DFT results

Q: What does an optimally tuned hybrid (PBE-based, with a spin-orbit correction) give for I-copper tungsten sulfide?
A: The calculated direct–fundamental bandgap difference (optimally tuned hybrid functional) is 0.35 eV.